First-principles data

Compound & System & Functional & Remark & Result \\
\hline
otherwise clean Si(001)-2×1 with rebonded SB steps & reaction H* + H* → H2(g) (recombinative desorption) at the two atoms of the upper terrace's last dimer (Ge-H and Ge-H), 4.73 nm² cell & rev-vdW-DF2//r2SCAN+rVV10 & not checked against measurements; a structure isn't fully relaxed; the steps were kept buckled, though a level form with spins is lower in some methods & reaction energy with products at infinite separation 0.89 eV; reaction energy to the adsorbed products, before desorption 0.84 eV; E_des of the gaseous product 0.06 eV \\
pristine W(110) & reaction Mo(CO)6 → Mo(CO)5* + CO* at a full inhibitor layer of trichloro(propyl)silane (bound by Si(nPr)Cl3 → SiC3H7* + 3 Cl*; 1.3 per nm²), 1.48 nm² surface unit cell & rev-vdW-DF2//r2SCAN+rVV10 & not checked against measurements; the inhibitors move aside, over an unknown barrier & reaction energy to the adsorbed products, relative to the separated reactants -3.09 eV \\
Si(111), with one F on each top Si atom & etch step (*Si)3Si• + FNO(g) → (*Si)3SiF + NO(g) (the dangling bond taking F from FNO), 1.15 nm² cell & r2SCAN+rVV10 & not checked against measurements & overall reaction energy, separated reactants to separated products -2.80 eV; ΔE_rxn (separated reactants → adsorbed products, before desorption) -2.93 eV; desorption energy (E_des) of the gas-phase product 0.13 eV \\
reaction Hacac* → acac* + H* on Sc/Si-terminated ScSi(010) (axes c < a < b) & Hacac: acetylacetone (enol), acac: acetylacetonate & r2SCAN+rVV10//rev-vdW-DF2 & not checked against measurements; the program warned about an electronic state & ΔE_r (each adsorbed species calculated separately) -0.79 eV \\